When Ca4LaY3Ir4Zn4 (space group C2) is calculated with HSEsol+SOC (remark: doubtful: it includes the strain energy of another functional's geometry), the ΔH_mix relative to CaLaIrZn (Amm2) and CaYIrZn (Amm2) is 1.347 meV atom⁻¹.